DFT results

ωB97X-D3(BJ) run on gaseous PbI3⁻, singlet, anion of: lead triiodide finished: Hirshfeld charge on the Pb atom = 0.18 e, Hirshfeld charge on each I atom = -0.39 e
LAK + Boltzmann transport with a constant relaxation time run on Zr5Ir3 [P63/mcm], r2SCAN structure (remark: the same calculation in r2SCAN missed its lab check on Hall coefficients for a constant mean free path; so anisotropic that a polycrystal's value can lie far from the mean) finished: ordinary weak-field Hall coefficient at 295 K (negative if electron-like) (field along a) = 0.112 ×10⁻¹⁰ m³/C, ordinary weak-field Hall coefficient at 295 K (negative if electron-like) (field along c) = -28.5 ×10⁻¹⁰ m³/C, ordinary weak-field Hall coefficient at 295 K (negative if electron-like) (averaged over directions) = -9.44 ×10⁻¹⁰ m³/C
r2SCAN + one-dimensional multiphonon theory with HSE06 coupling run on Si, Cu_Si, net spin 0 μB at charge -1 and 1 μB at charge -2 (remark: the spin is unsure; such values missed their lab check badly, and real capture can be far faster) finished: direct multiphonon capture cross-section at 300 K (electron capture at charge -1) = 7.8e-18 cm²
r2SCAN+rVV10 run on AlN in the layered hexagonal phase, with the layers constrained to be flat, clamped to the wurtzite phase's (0001) plane at +2% biaxial strain finished: volume per cation site = 18.62 Å³, c/a ratio = 1.356, mean in-plane stress (positive if tensile) = -21.2 GPa
DFT-r2SCAN run on beta-SiC, O_C finished: unpaired electrons (charge +2) = 0.0, unpaired electrons (charge +1) = 1, local moment on the O atom (charge +1, in its PAW sphere) = 0.02 μB
r2SCAN ΔSCF run on InGaZnO4 [P2/m], v_In-W_In complex, Ga and Zn ordered in rows, charge 0, on the In site with 6 O at 2.15 to 2.21 Å and the In site with 6 O at 2.17 to 2.23 Å, atom: W with 6 O at 1.83 to 2.17 Å, part of the defect (remark: such values missed their lab check, which had only other elements) finished: initial-state part of the W 4f shift (relative to W on Ga's site at charge +3) = -1.09 eV
r2SCAN+rVV10 run on amorphous Al2O3 with 7.2 OH per 100 Å² of surface, reaction O-[C3H9Si]* + MoO2Br2 → O-MoO2Br* + [C3H9Si]Br at a full inhibitor layer of (dimethylamino)trimethylsilane (bound by SiMe3(NMe2) + H* → SiC3H9* + C2H7N; 2.7 per nm²), less one molecule per cell,, 1.11 nm² cell (remark: one patch of a glass that a learned potential made; the slab has a lower form) finished: Bader charge of the reacting O atom at the transition state = -1.37 e, Bader charge of the reacting Si atom at the transition state = 2.85 e, Bader charge of the reacting Mo atom at the transition state = 2.51 e, Bader charge of the reacting Br atom at the transition state = -0.61 e
r2SCAN+rVV10 run on a single Cu adatom on Cu(100) with Ag in a quarter of its top layer (remark: this method missed its lab check on metal adatoms; the added element's arrangement is assumed) finished: adsorption energy from the free atom (negative if bound) = -3.273 eV
harmonic transition-state theory on optB88-vdW//rev-vdW-DF2 run on the reaction Ti(C2H5)I3* + H* → TiI3* + C2H6* on Al-terminated Al3Ti(110) (remark: the same calculation in rev-vdW-DF2 missed its lab check on barriers) finished: log10 of the forward rate constant in s⁻¹ (200 °C, per site at unit coverages) = 3.7, log10 of the forward rate constant in s⁻¹ (300 °C, per site at unit coverages) = 5.5, log10 of the forward rate constant in s⁻¹ (400 °C, per site at unit coverages) = 6.8, log10 of the backward rate constant in s⁻¹ (300 °C, per site at unit coverages) = -0.9
DFT-HSE06 run on 2H-WS2 [P63/mmc], O_i finished: distance from the O atom to its nearest neighbour, S (charge 0) = 1.47 Å
RPBE//rev-vdW-DF2 run on CH3NH adsorbed on Si/Ti-terminated Ti5Si3(0001) (remark: the same calculation in rev-vdW-DF2 missed its lab check; its magnetic state may differ from rev-vdW-DF2's; the program warned about an electronic state) finished: formation energy (against CH4(g), NH3(g) and H2(g)) = 0.21 eV
DFT-HSE06 run on β-Ga2O3 [C2/m], interstitial Ni (remark: a lower state may be missing; this method missed its lab check on levels) finished: zero phonon line (hole capture at charge +1) = 2.62 eV, relaxation energy (hole capture at charge +1) = 1.57 eV, emission peak if radiative (hole capture at charge +1) = 1.05 eV, emission width at 300 K (hole capture at charge +1) = 0.75 eV
transition-state theory on r2SCAN+rVV10 run on amorphous SiO2 with 4.1 OH per 100 Å² of surface, reaction O-H* + Hf(NO3)4 → O-Hf(NO3)3* + HNO3 at a full inhibitor layer of acetic acid (bound by AcOH + OH* → C2H3O2* + H2O; 3.4 per nm²), less one molecule per cell,, 1.45 nm² cell, gas at 10 Pa (remark: not checked against measurements; one patch of a glass that a learned potential made; the slab has a lower form; with estimated vibrations) finished: Arrhenius activation energy of the reaction from the adsorbed state (250 °C) = 0.85 eV, log10 of the prefactor of the reaction from the adsorbed state in s⁻¹ (250 °C) = 13.1, log10 of the rate constant of the reaction from the adsorbed state in s⁻¹ (250 °C) = 4.9, log10 of the reverse rate constant in s⁻¹ (250 °C) = 12.8, Arrhenius activation energy of desorption of the gaseous product (250 °C) = 0.57 eV, log10 of the prefactor of desorption of the gaseous product in s⁻¹ (250 °C) = 18.0
HSE06 ΔSCF on r2SCAN+rVV10 geometries run on aminated (001)-oriented monoclinic HfO2 with surface densities of 3.8 nm⁻² for bridging NH2 and 3.8 nm⁻² for bridging OH, C atom (in C5H7O2; bonded to O and 2 C; one of 2 alike) of reacted acetylacetone (enol) (split into C5H7O2 (on Hf) and H (on N)), coverage 0.95 per nm² (remark: its lab check passed, but had no case like this; the surface is metastable, as it has a lower form; other products may be lower; less sure, as electrons probably drifted into a level that the hole pulls down) finished: core-level C 1s binding energy (from the vacuum level of the adsorbate-free surface, calibrated to one measured line) = 292.12 eV
DFT (LDA) run on 5-layer stack of WSe2 in AbA BcB CaC AbA BaB stacking, sites lettered from the bottom, anions in capitals (remark: not checked against measurements) finished: mean electrostatic potential at layer 2's atoms minus layer 1's (from the bottom) = -52.1 mV, mean electrostatic potential at layer 3's atoms minus layer 2's (from the bottom) = -65.7 mV, mean electrostatic potential at layer 4's atoms minus layer 3's (from the bottom) = -64.2 mV, mean electrostatic potential at layer 5's atoms minus layer 4's (from the bottom) = -14.5 mV
DFT-r2SCAN run on amorphous Ga-Zn-O with Ga:Zn = 1:5, O atom (bonded to 1 Ga and 3 Zn; 3.40 Å from the defect) at interstitial H (charge +1; as a hydroxyl; nearest metals Zn at 2.4 Å, Zn at 2.4 Å, Zn at 2.6 Å, Zn at 2.8 Å and Zn at 2.8 Å) (remark: not checked against measurements; a learned potential made the glass; includes a lasting rearrangement of the glass; without the cell's charged background, about 0.2 eV higher per unit of positive charge; with the core hole its sign may differ) finished: initial-state O 1s binding-energy shift (relative to its element's mean in the defect-free film) = 0.71 eV, initial-state O 1s binding-energy shift (relative to the same atom without the defect) = 0.34 eV